* Ga8As7Sb in Pm, neutral Ga vacancy (site 2 of 8), 32-atom cell, from the pure elements: PBEsol (remark: doubtful) energy of formation 2.6 eV
* tetragonal Ir4Ga3Al in P4/mmm, neutral iridium-on-gallium antisite (site 1 of 2), 32-atom cell, chemical potentials of the pure elements: r²SCAN+SOC (remark: doubtful: it includes the strain energy of another functional's geometry) energy of formation 2.0 eV
* tetragonal Pt4PdAu in P4/mmm, neutral platinum-on-palladium antisite, 24-atom cell, chemical potentials of the pure elements: BEEF-vdW energy of formation 0.0 eV
* In6Al7 in R-3m, neutral Al vacancy (12-fold site), 26-atom cell, Al-rich: MACE-MPA-0 (machine-learned potential) energy of formation 0.1 eV
* CaScSe2 in P4/nmm, neutral Sc-on-Se antisite (next to 1 Ca and 5 Sc), 32-atom cell, from the pure elements: rMS-RPBEl (remark: doubtful: it includes the strain energy of another functional's geometry) energy of formation 6.5 eV
* CdHgC4N4S4 in P1, neutral N vacancy, 28-atom cell, from the pure elements: SOGGA (remark: doubtful: it includes the strain energy of another functional's geometry) energy of formation 2.8 eV
* orthorhombic Pb5Sn3Te8 in Cmmm, neutral lead monovacancy (site 1 of 3), 32-atom cell, chemical potentials of the pure elements: OFR2 (remark: doubtful: it includes the strain energy of another functional's geometry) energy of formation 2.0 eV
* triclinic Pb4Sn3Te7 in P-1, neutral tellurium monovacancy (next to 2 Pb and 4 Sn), 28-atom cell, chemical potentials of the pure elements: SevenNet-l3i5 (machine-learned potential) energy of formation 1.4 eV